Simulation summary

When PrAlO₃ [R-3c] is calculated with optB86b-vdW, the heat of formation is -3.5 eV atom⁻¹.